First-principles data

crystal & symmetry & case & theory & remark & result \\
\hline
hexagonal gallium nitride & - & defect pair of interstitial N and a Ge-on-Ga substitution (Nᵢ–Ge_Ga), charge +1, C1 but nearly Cs symmetry, local vibrational mode: the 4th highest of 4, in a phonon gap & r²SCAN & its lab check passed, but had no case like this & harmonic wavenumber 459 cm-1; harmonic wavenumber (¹⁵N in place of ¹⁴N at the defect's N) 453 cm-1; harmonic wavenumber (¹⁵N in place of ¹⁴N at an N 1.34 Å from the defect's N) 453 cm-1 \\
MgZnO₂ (Pmc2₁) with 6.25% In substitution for Mg (1.3×10²¹ cm⁻³) & - & ordered alloy, periodic array of neutral dopants, at the undoped r2SCAN lattice, no spin-orbit coupling & HSE06 on r²SCAN geometries & this method missed its lab check & calculated change in the band gap (undoped host with as many electrons in jellium) -0.164 eV; rise of the absorption edge (undoped host with as many electrons in jellium) 0.994 eV; optical effective mass (undoped host with as many electrons in jellium) 0.473 m_e; unscreened plasma energy (undoped host with as many electrons in jellium) 1.96 eV \\
BiSbTe₃ & P2/m & Pt-on-Sb substitution (PtSb), an ordered alloy & DD-RSH-CAM & a further charge may be stable; this method missed its lab check & highest stable charge 1 e; lowest stable charge -1 e \\
gas-phase ligand-exchange reaction Ni(CH₂CHCH₂)₂ + SiCl(CH₃)₃ → Ni(CH₂CHCH₂)Cl + Si(CH₂CHCH₂)(CH₃)₃ & - & - & transition-state theory with Eckart tunneling on ωB97M-V//ωB97X-D3(BJ) & not checked against measurements & log10 of the reaction probability per collision (100 °C, high-pressure limit) -21.8; log10 of the reaction probability per collision (200 °C, high-pressure limit) -18.4; log10 of the reaction probability per collision (300 °C, high-pressure limit) -16.2; log10 of the reaction probability per collision (400 °C, high-pressure limit) -14.6 \\
an O vacancy near the interface of amorphous ZrO2 on amorphous Al2O3 & - & 0.6 Å into the amorphous ZrO2 from interface 1 & TASK & one site in one model; the glass itself may hold the carrier; a lower structure may be missing; the same calculation in HSE06 missed its lab check & transition level above valence band of amorphous ZrO2 (+2/+1) 3.70 eV \\
Ga₂O₃ (amorphous) & - & Ga atom (with a share of the trapped electrons; neighbours O at 1.81, 1.85 and 2.02 Å; nearest metal Ga at 2.40 Å; 1.7 Å from the defect) at an O vacancy with one H 2.3 Å away (charge -1; as H on metal; the missing O was bonded to 3 Ga; the metals nearest to the vacant site are Ga at 1.0 Å, Ga at 1.7 Å, Ga at 3.0 Å, Ga at 3.5 Å and Ga at 3.6 Å) & r²SCAN & such values missed their lab check; a learned potential made the glass; metals trap two of the electrons; includes a lasting rearrangement of the glass & quadrupole coupling C_Q of ⁷¹Ga 40.6 MHz; field-gradient asymmetry η 0.25 \\
AlN(101̄0) with each surface Al terminated by one F and each surface N by one H & - & etch step *Al + *NH2 + HCl(g) → *Al-Cl + NH3(g) (HCl turning NH2 into NH3; once the site has reacted with 1 HCl), 0.93 nm² cell & HSE06-D3(BJ)//r²SCAN+rVV10 & not checked against measurements; includes the relief of any strain from the step before & reaction energy (from the separated reactants to the separated products) -0.43 eV; reaction energy (from the separated reactants to the adsorbed products, before desorption) -0.23 eV \\
amorphous In-Ga oxide (In:Ga = 3:1) & - & O atom (bonded to 3 In; 3.67 Å from the defect) at an O vacancy (charge +2; the missing O was bonded to 3 In and 1 Ga; nearest metals Ga at 2.0 Å, In at 2.3 Å, In at 2.7 Å, In at 2.8 Å and In at 3.1 Å) & HSE06 on r²SCAN geometries & such values missed their lab check; a learned potential made the glass & quadrupole coupling C_Q of ¹⁷O 5.81 MHz \\
amorphous In-Ga-O with In:Ga = 2:1 & - & In atom (bonded to 6 O; 3.73 Å from the defect) at an O vacancy (charge +2; the missing O was bonded to 3 In; nearest metals In at 1.8 Å, In at 2.1 Å, In at 2.5 Å, In at 3.3 Å and Ga at 3.3 Å) & HSE06 on r²SCAN geometries & such values missed their lab check, which had only other elements; a learned potential made the glass; includes a lasting rearrangement of the glass & quadrupole coupling C_Q of ¹¹⁵In -235 MHz \\
the gas-phase abstraction Sc(Me-amd)Cp2 + CH3 → Sc(CH3NC(CH3)NCH2)Cp2 + CH4 & - & Me-amd: N,N'-dimethylacetamidinate & ωB97X-D3(BJ) & - & activation entropy at 298 K and 1 bar (from separated reactants, doublet path) -154.5 J/(mol K); zero-point contribution to the activation enthalpy (from separated reactants, doublet path) -1.0 kJ/mol \\
diamond cubic silicon & - & defect pair of a S substitutional and an Au substitutional (SSi–AuSi), charge +1, spin 1, about C3v symmetry, nucleus: S with 3 Si at 2.32 Å and 1 Au at 2.71 Å, part of the defect, 2.71 Å from the atom with the most spin & HSE06 & the ground state is unsure & quadrupole coupling eQVzz/h of ³³S 19.7 MHz; field-gradient asymmetry η 0.00; net spin on the atom (in its Voronoi cell) 0.020 electrons; net s spin on the atom (in its PAW sphere) -0.001 electrons; net d spin on the atom (in its PAW sphere) 0.003 electrons \\
the reaction Cu(P(CH3)3)(Cp)* + O* → Cu(cyclo[CCHCHCHCH])(P(CH3)3)* + OH* on Cu(111) & - & - & optB88-vdW//rev-vdW-DF2 & the same calculation in rev-vdW-DF2 missed its lab check & activation barrier from the separately adsorbed reactants 0.83 eV \\
Σ3 (111)[11̄0] symmetric tilt grain boundary of CsCl-structured NiAl with substitutional Ag on Al sites & - & 1.76 solute atoms per nm² & r²SCAN & not checked against measurements & segregation energy from the same sort of site in bulk NiAl (negative if bound) (most stable site) -0.39 eV \\
gaseous LaCl2(NHMe) & - & name: dichloro(methylamido)lanthanum & binary-encounter-Bethe (BEB) theory on G0W0 levels//ωB97X-D3(BJ) & not checked against measurements & peak total electron-impact ionization cross section 18.7 Å²; electron energy at the peak of the ionization cross section 68 eV \\
aqueous H₂O₂ + F⁻ oxidation of the Si–C bond of Si(OH)F₂–CH₃, a cluster model of low-κ OSG & - & 3 further explicit waters, etchant at 1 mol/L, its parts already together, multistep oxidation & LC-ωPBE-D3(BJ)/SMD//B3LYP-D4 & this method missed its lab check; the change with temperature is unreliable & log10 of the Eyring rate per bond in s⁻¹ (80 °C, 1 mol/L of preassociated etchant) -11.2 \\
AlH₂Cl(ads) on Ni₂Al₃(101̄1) with Al termination & - & - & r²SCAN+rVV10//rev-vdW-DF2 & the same calculation in rev-vdW-DF2 missed its lab check & adsorption energy (negative if bound) -2.48 eV; formation energy (against Al(s), HCl(g) and H2(g)) -2.58 eV \\
ferroelectric orthorhombic hafnium oxide & - & defect pair of a Si-on-Hf substitution and a F-on-O substitution (SiHf–FO), charge +1, at a 3-fold site of O, C1 symmetry, atom: the defect's F, with 2 Hf as neighbours & r²SCAN & - & on-site force constant (stiffest axis, with all other atoms held) 15.0 eV/Å²; on-site force constant (middle axis, with all other atoms held) 6.71 eV/Å²; on-site force constant (softest axis, with all other atoms held) 3.64 eV/Å² \\
the reaction cyclo[CH2CH2CH2CH2CH2CH2CH2CH2]* → cyclo[CH2CH2CH2CH2CH2CH2CH2CH]* + H* on Al/Cu-terminated η2-CuAl(001) (axes b < c < a) & - & - & RPBE//rev-vdW-DF2 & the reactant is unbound in this method, so this means little & activation barrier from the adsorbed reactant 1.60 eV \\
interstitial O near the interface of amorphous HfO2 on monolayer MoS2 & - & 0.2 Å into the monolayer MoS2 from interface 2, bonded to 1 Hf + 1 S at charge 0, bonded to 1 H + 2 Hf at charge -2 & TASK & one site in one model; shallow levels aren't counted & stable charge across the gap of monolayer MoS2 0.00 e \\
amorphous In-Ga-O with In:Ga = 1:2 & - & Ga atom (neighbours O at 1.89, 1.92, 1.97 and 2.13 Å; H at 1.68 Å; nearest metal Ga at 3.02 Å; 1.68 Å from the defect) at an O vacancy with one H 3.6 Å away (charge -1; as H on metal; the missing O was bonded to 1 In and 2 Ga; the metals nearest to the vacant site are In at 1.5 Å, Ga at 1.7 Å, In at 2.5 Å, Ga at 3.0 Å and Ga at 3.3 Å) & HSE06 on r²SCAN geometries & such values missed their lab check; a learned potential made the glass; metals trap two of the electrons, and in HSE06 such forms are almost never as stable as charge +1 & quadrupole coupling C_Q of ⁷¹Ga -18.4 MHz; field-gradient asymmetry η 0.78 \\
amorphous In-Ga-Zn oxide (In:Ga:Zn = 2:1:2) & - & O atom (neighbours Zn at 1.93 Å (which has 4 O), In at 2.04 Å (5 O), In at 2.20 Å (6 O)), defect-free, quenched sample 6, 1 eV broadening, energy scale calibrated to ZnO's measured peak & r²SCAN with a full core hole & such values missed their lab check; a learned potential made the glass & onset of the O K-edge absorption (where the cross-section reaches 0.25 Mb) 531.22 eV; centroid of the O K-edge absorption (over 528 to 548 eV) 538.32 eV; peak energy of the O K-edge absorption (1st of 4 peaks) 532.9 eV; peak energy of the O K-edge absorption (2nd of 4 peaks) 535.2 eV; peak energy of the O K-edge absorption (3rd of 4 peaks) 542.8 eV; peak energy of the O K-edge absorption (4th of 4 peaks) 545.4 eV \\
4H-silicon carbide & P6₃mc & defect pair of a B-on-Si substitution and an Al-on-Si substitution (BSi–AlSi), 4H polytype, charge -1, spin 1/2, on the hexagonal site of Si and the quasi-cubic site of Si, about Cs symmetry, nucleus: Al with 4 C at 1.97 to 2.02 Å, part of the defect, 3.13 Å from the atom with the most spin & r²SCAN on HSE06 geometries & - & quadrupole coupling eQVzz/h of ²⁷Al -3.22 MHz; net spin on the atom (in its Voronoi cell) 0.007 electrons \\
Ge(110) with a monolayer of H (one on each outermost Ge atom) & - & etch step (*Ge)(*GeH)2GeH + CF2(g) → (*Ge)(*GeH)GeH-CF2-*GeH (CF2 inserting into the Ge-Ge chain bond), 1.36 nm² cell & HSE06-D3(BJ)//r²SCAN+rVV10 with a ωB97M-V cluster correction & not checked against measurements & adsorption energy before reaction (negative if bound) -0.14 eV; reaction energy (from the separated reactants to the product) -1.11 eV \\
oxidative addition Ru(CO)₄(g) + HF(g) → RuHF(CO)₄(g) & - & - & transition-state theory with Eckart tunneling on ωB97M-V//ωB97X-D3(BJ) & this method missed its lab check on rates; may be far slower at low pressure & log10 of the reaction probability per collision (100 °C, high-pressure limit) -11.6; log10 of the reaction probability per collision (200 °C, high-pressure limit) -10.1; log10 of the reaction probability per collision (300 °C, high-pressure limit) -9.0; log10 of the reaction probability per collision (400 °C, high-pressure limit) -8.2 \\
B-niobium pentoxide & - & interstitial Co atom (Coᵢ) & HSE06 & a lower state may be missing; the carriers may be the host's own; a charge may not be stable; a further charge may be stable; this method missed its lab check & highest stable charge 7 e \\
gaseous CF2=CFCH=CH2 & - & name: 1,1,2-trifluoro-1,3-butadiene & G0W0@ωB97X-D3(BJ)//ωB97X-D3(BJ) & not checked against measurements & binding energy of occupied level 13 (counted from the highest, with levels of like energy grouped) 20.5 eV; binding energy of occupied level 14 (counted from the highest, with levels of like energy grouped) 21.9 eV; binding energy of occupied level 15 (counted from the highest, with levels of like energy grouped) 24.8 eV; binding energy of occupied level 16 (counted from the highest, with levels of like energy grouped) 26.4 eV; binding energy of occupied level 17 (counted from the highest, with levels of like energy grouped) 38.5 eV; binding energy of occupied level 18 (counted from the highest, with levels of like energy grouped) 40.3 eV \\
bare (001) face of beta-phase Mo₂N & - & etch step *NH + HBr(g) → Br (on 3 Mo) + *NH-H (HBr splitting its H-Br bond; once the site has reacted with 1 HBr), 1.44 nm² cell & r²SCAN+rVV10 & r2SCAN+rVV10's magnetism here may be an artefact; the surface is metastable, as it has a lower form & zero-point correction to the reaction energy (from the separated reactants to the product) 0.20 eV \\
polar orthorhombic Hf₀.₅Zr₀.₅O₂ (space group Pca2_1) with 12.5% of the cations replaced by La and 6.25% by Mo & - & stress-free, one quasi-random Hf13Zr13La4Mo2O64 cell, single domain, axis 1 the long one and 3 along the polarization as counted from fluorite & LDA & not checked against measurements & elastic constant C11 298 GPa; elastic constant C22 330 GPa; elastic constant C33 347 GPa; elastic constant C23 137 GPa; elastic constant C13 117 GPa; elastic constant C12 122 GPa \\
amorphous GeSe & - & reaction Ge-Se + NH3 → Ge-NH2 + H-Se of one molecule with one Ge-Se bond, at one 2.51 Å bond picked for a low product, with the attacked Ge bonded to 3 Se, and the leaving Se to 2 Ge at an angle of 101° to the bond & PBE0-D3(BJ) on r²SCAN+rVV10 geometries & the same calculation in r2SCAN+rVV10 missed its lab check on reaction energies; a learned potential made the glass; other bonds change too; the attacked bond doesn't fully break & reaction energy (from the free gas and the empty glass, negative if favourable) 0.76 eV \\
TaN(001)/a-Al₂O₃/TaN(001) MIM structure & - & O atom (bonded to 3 Al at 1.74 to 1.90 Å; 3.6 Å into the amorphous Al2O3 from the electrode's outer plane) in a stack & r²SCAN ΔSCF & atoms' shifts narrowly missed their lab check; one small model of the interface; the stack has a lower, rebuilt form; the oxide's binding energies are probably too high & core-level O 1s binding energy (from the Fermi level, calibrated to one measured line) 532.32 eV \\
a free-standing (001) film of 6 cation layers cut from polar orthorhombic (Pca21) HfO2 & - & polar axis c, 1×2 cell, with 2 × (OH⁻ added on the positive face and H⁺ added on the negative face), doped with 1 Al for Hf and 1 F for O per 52 Å² cell, dopants in the outermost cation layer at the polarization's positive face & r²SCAN+rVV10 & this method missed its lab check; includes a rearrangement of a face with the dopants in the middle & segregation energy from the film's middle (negative if favorable) -1.001 eV per Al \\
amorphous In-Ga-Zn-O (In:Ga:Zn = 1:1:2) & - & Zn atom (bonded to 3 O and 1 H; to 4 O without the defect; 1.73 Å from the defect) at an O vacancy holding one H (charge -1; as H on metal; the missing O was bonded to 2 In and 2 Zn; nearest metals Zn at 1.7 Å, Zn at 2.0 Å, In at 2.1 Å, In at 2.1 Å and In at 3.1 Å) & HSE06 on r²SCAN geometries & such values missed their lab check; a learned potential made the glass; it may ionize in a larger cell; metals trap two of the electrons, and in HSE06 such forms are almost never as stable as charge +1 & quadrupole coupling C_Q of ⁶⁷Zn -23.6 MHz \\